Relaxed structures from a DFT study of Mn on Al's site in Al7BN8 (Cm)

They can include metastable forms and reference structures, such as a clean host or a free molecule. Learned potentials proposed many of the starting structures, and made any amorphous part.

A periodic cell (Al41B6MnN48, charge -3, net moment 5 μB), relaxed in DD-RSH-CAM with forces of up to 0.20 eV/Å left:
96
Lattice="9.7657 0 0.0055 4.8829 -9.1373 0.0027 -0.0177 0 -10.5579" pbc="T T T"
Al 5.011 -6.096 -10.542
Al 9.693 -6.092 -10.49
N 12.887 -6.081 -10.536
Al 4.885 -3.058 -10.543
N 8.012 -3.061 -10.523
Al 9.886 -3.055 -10.52
Al 5.018 -0.009 -10.528
N 5.321 -7.65 -9.641
N 10.413 -7.615 -9.636
Al 12.296 -7.586 -9.626
Mn 7.431 -7.521 -9.565
Al 2.493 -4.607 -9.633
N 5.504 -4.554 -9.643
Al 7.43 -4.641 -9.598
N 10.404 -4.572 -9.639
N 5.5 -1.563 -9.625
Al 7.371 -1.575 -9.63
Al 2.499 -1.485 -9.65
N 10.375 -1.502 -9.636
Al 9.724 -7.535 -7.871
Al 9.712 -4.674 -7.889
Al 5.011 -4.573 -7.855
Al 9.825 -1.566 -7.85
Al 4.929 -1.48 -7.851
Al 4.984 -7.616 -7.848
N 12.823 -7.469 -7.757
N 3.079 -4.716 -7.793
N 7.909 -1.565 -7.794
N 3.023 -1.48 -7.794
N 7.831 -4.214 -7.714
N 7.888 -7.959 -7.563
Al 7.487 -6.113 -7.158
N 10.407 -9.101 -6.992
Al 12.24 -9.089 -6.97
N 5.59 -6.094 -7.008
N 10.679 -6.093 -6.971
B 12.247 -6.106 -6.992
Al 2.475 -3.105 -6.991
N 10.398 -3.103 -7.008
N 5.67 -2.989 -6.994
B 7.316 -2.976 -6.995
N 0.794 -0.055 -6.985
B 2.447 -0.054 -6.943
N 12.794 -6.096 -5.362
N 7.855 -2.989 -5.379
Al 9.749 -9.131 -5.28
Al 4.922 -6.094 -5.302
N 8.029 -6.079 -5.307
Al 9.903 -6.093 -5.27
N 3.114 -3.065 -5.251
Al 9.751 -3.062 -5.293
Al 4.991 -3.031 -5.26
N 2.973 -0.074 -5.319
Al 0.115 -0.016 -5.253
N 12.885 -9.13 -5.231
N 5.508 -7.599 -4.371
Al 7.394 -7.586 -4.419
Al 12.268 -7.636 -4.351
Al 2.502 -4.556 -4.364
N 5.498 -4.58 -4.376
Al 7.382 -4.582 -4.44
N 10.387 -7.635 -4.347
N 10.39 -4.55 -4.35
Al 2.478 -1.593 -4.338
N 10.362 -1.568 -4.345
N 5.487 -1.494 -4.343
Al 7.368 -1.481 -4.344
Al 4.972 -7.623 -2.59
Al 9.837 -7.597 -2.569
N 7.928 -7.503 -2.583
Al 4.961 -4.554 -2.595
N 7.922 -4.644 -2.621
Al 9.834 -4.591 -2.574
Al 4.95 -1.535 -2.566
Al 9.841 -1.519 -2.567
N 12.815 -7.742 -2.51
N 3.044 -4.45 -2.522
N 3.032 -1.685 -2.516
N 7.924 -1.395 -2.503
N 5.693 -6.081 -1.776
B 7.359 -6.045 -1.777
Al 7.399 -9.131 -1.7
N 10.428 -6.093 -1.699
Al 12.26 -6.094 -1.683
Al 7.393 -3.065 -1.692
B 2.469 -3.05 -1.704
N 5.55 -3.048 -1.715
N 10.594 -3.049 -1.726
N 0.669 -0.002 -1.726
N 5.722 -0.004 -1.74
B 7.344 -0.018 -1.701
N 7.883 -5.962 -0.373
N 3.001 -3.067 -0.128
N 7.862 -0.027 -0.14
N 3.203 -0.092 -0.041
Al 9.763 -0.006 0.004

A periodic cell (Al41B6MnN48, charge +3, net moment 1 μB), relaxed in HSE06 with forces of up to 0.19 eV/Å left:
96
Lattice="9.7657 0 0.0055 4.8829 -9.1373 0.0027 -0.0177 0 -10.5579" pbc="T T T"
Al 9.973 -9.118 -10.531
N 7.997 -9.023 -10.478
Al 9.835 -6.093 -10.509
N 12.972 -6.099 -10.546
N 8.016 -3.068 -10.548
Al 9.901 -3.055 -10.53
N 7.904 -6.145 -10.386
Al 12.331 -7.59 -9.651
Al 7.366 -1.563 -9.653
N 5.647 -7.615 -9.621
Mn 7.43 -7.572 -9.615
N 10.467 -7.589 -9.646
Al 2.523 -4.612 -9.641
N 10.403 -4.589 -9.618
N 5.503 -4.534 -9.645
Al 7.366 -4.469 -9.559
Al 2.468 -1.495 -9.592
N 5.46 -1.539 -9.632
N 10.37 -1.487 -9.62
N 8.046 -7.425 -8.045
Al 9.998 -7.583 -7.879
Al 4.951 -4.591 -7.862
Al 9.79 -1.589 -7.856
Al 4.999 -7.648 -7.797
N 12.866 -7.55 -7.819
N 3.048 -4.734 -7.786
Al 9.852 -4.558 -7.846
N 7.93 -4.364 -7.768
N 7.891 -1.666 -7.802
Al 4.962 -1.52 -7.838
N 3.005 -1.43 -7.729
N 10.407 -9.123 -7.005
N 5.556 -6.108 -7.002
N 10.637 -6.074 -7.004
Al 7.369 -5.958 -6.987
B 12.242 -6.047 -6.959
N 5.695 -3.054 -7.017
N 10.426 -3.06 -6.976
B 7.337 -3.026 -6.992
N 0.855 -0.092 -6.978
Al 7.382 -0.021 -6.987
Al 2.49 -3.133 -6.943
B 2.312 -0.453 -6.769
N 12.737 -6.104 -5.405
N 7.852 -3.041 -5.408
N 2.951 -0.093 -5.432
Al 4.864 -6.104 -5.286
N 8.018 -6.121 -5.301
Al 9.899 -6.105 -5.263
Al 5.002 -3.056 -5.261
Al 9.751 -3.062 -5.262
Al 4.88 -0.03 -5.288
N 7.991 -0.021 -5.257
N 3.123 -3.075 -5.229
Al 0.081 -0.04 -5.222
Al 7.342 -7.622 -4.469
N 10.347 -7.661 -4.368
Al 12.234 -7.664 -4.379
N 5.477 -7.615 -4.385
N 5.492 -4.609 -4.38
Al 7.367 -4.6 -4.434
N 5.476 -1.512 -4.354
Al 7.356 -1.504 -4.359
Al 2.476 -4.561 -4.35
N 10.361 -4.566 -4.348
Al 2.479 -1.625 -4.297
N 10.371 -1.571 -4.329
Al 4.916 -7.655 -2.616
Al 9.844 -7.597 -2.592
N 7.885 -7.45 -2.597
N 7.889 -4.762 -2.566
Al 9.844 -4.597 -2.575
Al 4.925 -4.53 -2.616
Al 4.959 -1.535 -2.574
Al 9.823 -1.525 -2.562
N 12.78 -7.756 -2.527
N 3.019 -4.433 -2.5
N 3.036 -1.63 -2.467
N 7.908 -1.403 -2.511
B 7.223 -6.103 -2.19
N 5.738 -6.1 -1.833
N 5.544 -9.128 -1.714
Al 7.366 -9.095 -1.729
N 10.579 -9.133 -1.739
N 10.41 -6.101 -1.689
Al 12.267 -6.101 -1.695
N 5.537 -3.057 -1.718
Al 7.367 -3.067 -1.709
N 10.583 -3.053 -1.726
B 2.442 -3.046 -1.699
B 7.348 -0.008 -1.74
N 2.978 -3.016 -0.102
N 7.889 -0.01 -0.134
Al 5.097 -6.048 -0.043
Al 4.878 -3.036 -0.006
Al 9.774 -0.034 -0.017

A periodic cell (Al41B6MnN48, charge -3, net moment 5 μB), relaxed in HSE06 with forces of up to 0.14 eV/Å left:
96
Lattice="9.7657 0 0.0055 4.8829 -9.1373 0.0027 -0.0177 0 -10.5579" pbc="T T T"
Al 5.017 -6.096 -10.542
Al 9.692 -6.1 -10.488
N 12.891 -6.08 -10.536
Al 4.885 -3.058 -10.544
N 8.011 -3.067 -10.52
Al 9.885 -3.059 -10.519
Al 5.016 -0.003 -10.525
N 5.332 -7.651 -9.64
N 10.424 -7.613 -9.635
Al 12.304 -7.587 -9.625
Mn 7.415 -7.506 -9.558
Al 7.432 -4.653 -9.59
Al 2.496 -4.604 -9.632
N 5.507 -4.553 -9.641
N 10.402 -4.578 -9.636
N 5.5 -1.561 -9.627
Al 7.374 -1.575 -9.631
Al 2.499 -1.476 -9.646
N 10.375 -1.504 -9.635
Al 9.723 -7.535 -7.877
Al 9.715 -4.671 -7.884
Al 5.009 -4.573 -7.854
Al 9.825 -1.566 -7.851
Al 4.927 -1.482 -7.853
Al 4.989 -7.617 -7.846
N 12.827 -7.464 -7.756
N 3.079 -4.72 -7.792
N 7.91 -1.565 -7.795
N 3.023 -1.484 -7.797
N 7.834 -4.211 -7.712
N 7.882 -7.961 -7.58
Al 7.489 -6.112 -7.176
N 10.406 -9.099 -6.997
Al 12.241 -9.088 -6.973
N 5.593 -6.094 -7.007
N 10.68 -6.095 -6.976
B 12.251 -6.106 -6.994
Al 2.477 -3.105 -6.994
N 10.398 -3.105 -7.008
N 5.67 -2.991 -6.995
B 7.317 -2.976 -6.99
N 0.793 -0.054 -6.986
B 2.444 -0.048 -6.943
N 12.793 -6.096 -5.365
N 7.851 -2.991 -5.381
Al 9.747 -9.13 -5.284
Al 4.922 -6.095 -5.302
N 8.027 -6.08 -5.316
Al 9.901 -6.095 -5.275
N 3.113 -3.066 -5.251
Al 9.749 -3.064 -5.292
Al 4.989 -3.03 -5.259
N 2.968 -0.07 -5.33
Al 0.114 -0.017 -5.252
N 12.884 -9.13 -5.232
N 5.507 -7.6 -4.37
Al 7.394 -7.584 -4.421
Al 12.268 -7.634 -4.35
Al 2.501 -4.558 -4.362
N 5.498 -4.581 -4.375
Al 7.382 -4.586 -4.44
N 10.386 -7.637 -4.349
N 10.388 -4.552 -4.35
Al 2.478 -1.59 -4.337
N 10.36 -1.57 -4.344
N 5.484 -1.491 -4.343
Al 7.367 -1.48 -4.342
Al 4.97 -7.624 -2.589
Al 9.837 -7.6 -2.569
N 7.928 -7.503 -2.586
N 7.921 -4.652 -2.616
Al 4.96 -4.556 -2.593
Al 9.834 -4.593 -2.572
Al 4.949 -1.533 -2.563
Al 9.84 -1.522 -2.564
N 12.816 -7.743 -2.51
N 3.043 -4.447 -2.52
N 3.031 -1.684 -2.511
N 7.922 -1.393 -2.5
N 5.694 -6.083 -1.775
B 7.359 -6.046 -1.773
Al 7.401 -9.123 -1.697
N 10.427 -6.096 -1.695
Al 12.261 -6.094 -1.685
Al 7.396 -3.068 -1.69
N 10.595 -3.052 -1.726
B 2.47 -3.046 -1.703
N 5.551 -3.049 -1.716
N 0.67 -0.003 -1.727
N 5.724 -0.004 -1.739
B 7.345 -0.019 -1.699
N 7.876 -5.975 -0.37
N 2.999 -3.06 -0.131
N 7.866 -0.027 -0.143
N 3.196 -0.068 -0.028
Al 0.003 -0.008 -0.002

A periodic cell (Al41B6MnN48, charge +3, net moment 1 μB), relaxed in DD-RSH-CAM:
96
Lattice="9.7657 0 0.0055 4.8829 -9.1373 0.0027 -0.0177 0 -10.5579" pbc="T T T"
N 7.986 -9.12 -10.529
Al 9.92 -6.105 -10.51
N 8.004 -3.055 -10.54
Al 9.886 -3.064 -10.534
Al 5.061 -0.002 -10.546
N 8.034 -6.033 -10.198
N 5.565 -7.664 -9.662
N 10.485 -7.621 -9.658
Al 12.344 -7.619 -9.673
Al 7.359 -1.548 -9.659
Mn 7.459 -7.61 -9.592
Al 2.526 -4.619 -9.64
N 10.408 -4.587 -9.61
N 5.481 -4.547 -9.641
N 5.457 -1.551 -9.635
Al 2.447 -1.518 -9.625
N 10.355 -1.51 -9.627
Al 7.325 -4.403 -9.521
N 8.186 -7.243 -7.968
Al 10.08 -7.573 -7.876
Al 4.947 -4.591 -7.852
Al 9.792 -1.586 -7.864
Al 4.985 -7.642 -7.831
N 12.857 -7.564 -7.832
N 3.052 -4.724 -7.785
Al 9.849 -4.546 -7.842
N 7.894 -1.657 -7.804
Al 4.961 -1.515 -7.845
N 7.924 -4.331 -7.746
N 2.999 -1.418 -7.74
N 10.414 -9.127 -7.003
N 5.551 -6.114 -7.004
N 10.647 -6.051 -6.99
N 10.427 -3.052 -6.976
N 5.688 -3.047 -7.015
B 7.339 -3.008 -6.983
N 0.859 -0.083 -6.986
Al 7.386 -0.026 -6.986
B 12.235 -6.017 -6.946
Al 7.353 -5.908 -6.943
Al 2.487 -3.125 -6.946
B 2.305 -0.462 -6.766
N 12.74 -6.099 -5.407
N 7.852 -3.028 -5.397
N 2.948 -0.094 -5.437
Al 4.863 -6.102 -5.285
N 8.005 -6.099 -5.269
Al 9.886 -6.098 -5.256
Al 4.995 -3.057 -5.26
Al 9.75 -3.056 -5.265
Al 4.877 -0.031 -5.294
N 7.993 -0.014 -5.259
N 3.118 -3.075 -5.235
Al 0.081 -0.035 -5.227
Al 7.342 -7.622 -4.47
N 10.341 -7.657 -4.376
Al 12.23 -7.662 -4.385
N 5.48 -7.613 -4.387
Al 2.476 -4.559 -4.354
N 5.489 -4.607 -4.375
Al 7.361 -4.58 -4.42
N 10.362 -4.56 -4.351
N 5.471 -1.513 -4.361
Al 7.349 -1.494 -4.362
Al 2.473 -1.629 -4.305
N 10.368 -1.569 -4.337
Al 4.917 -7.666 -2.618
Al 9.845 -7.604 -2.598
N 7.881 -7.451 -2.587
N 7.886 -4.763 -2.562
Al 9.844 -4.609 -2.58
Al 4.923 -4.534 -2.611
Al 4.954 -1.543 -2.582
Al 9.817 -1.537 -2.571
N 12.783 -7.761 -2.538
N 3.02 -4.445 -2.51
N 3.032 -1.651 -2.489
N 7.903 -1.42 -2.522
B 7.216 -6.101 -2.232
N 5.756 -6.106 -1.82
Al 7.35 -9.133 -1.735
N 10.42 -6.109 -1.701
Al 12.275 -6.111 -1.711
B 2.439 -3.064 -1.705
N 5.53 -3.061 -1.721
Al 7.356 -3.067 -1.698
N 10.575 -3.068 -1.728
N 0.651 -0.009 -1.739
N 5.691 -0.004 -1.749
B 7.341 -0.024 -1.743
N 7.887 -0.025 -0.156
N 2.978 -3.046 -0.106
Al 5.07 -6.074 -0.027
N 12.968 -6.106 0.006
Al 4.871 -3.044 -0.011
Al 9.773 -0.048 -0.031
